We ran PBEsol on HSE06 geometries on a substitutional Zn impurity (Zn$_{Si}$) in diamond cubic Si (charge 0, spin 1, about C3v symmetry, nucleus: Si with 4 Si at 2.35 to 2.37 Å, 3.84 Å from the atom with the most spin, mean of 6 alike) (remark: the ground state is unsure; sensitive to the k-mesh; the isotropic part lacks core polarization) and found that its isotropic ²⁹Si hyperfine parameter A$_{iso}$ is -2.15 MHz and its anisotropic HF interaction constant b for ²⁹Si (defined by A∥ = a + 2b) is -1.79 MHz.
We ran HSE06 on the F–C complex (F$_{i}$–C$_{i}$) in 4H-SiC (4H polytype, charge -2, spin 1/2, about Cs symmetry, nucleus: Si with 4 C at 1.80 to 1.93 Å and 1 F at 1.91 Å, 1.8 Å from the atom with the most spin, mean of 2 alike) (remark: the isotropic part lacks core polarization) and found that its isotropic ²⁹Si hyperfine parameter A$_{iso}$ is -29.2 MHz and its anisotropic HF interaction constant b for ²⁹Si (defined by A∥ = a + 2b) is -3.75 MHz.
We ran HSE06 on Ti on Si's site next to a vacancy of N in beta-Si3N4 [P63/m] (charge -3, spin 1, on the N site with 3 Si at a mean 1.74 Å, about Cs symmetry, nucleus: Si with 4 N at 1.66 to 1.76 Å, 3.3 Å from the atom with the most spin) (remark: the ground state is unsure; the isotropic part lacks core polarization) and found that its isotropic ²⁹Si hyperfine parameter A$_{iso}$ is -12.8 MHz and its anisotropic HF interaction constant b for ²⁹Si (defined by A∥ = a + 2b) is -0.89 MHz.
We ran r2SCAN on HSE06 geometries on As on Si's site next to B on Si's site in α-quartz SiO2 [P3221] (charge +1, spin 1/2, about C1 symmetry, nucleus: Si with 4 O at 1.59 to 1.70 Å, 1.7 Å from the atom with the most spin) (remark: HSE06, which gave the structure, may spread the hole too far; the isotropic part lacks core polarization) and found that its isotropic ²⁹Si hyperfine parameter A$_{iso}$ is 20.2 MHz and its anisotropic HF interaction constant b for ²⁹Si (defined by A∥ = a + 2b) is -0.47 MHz.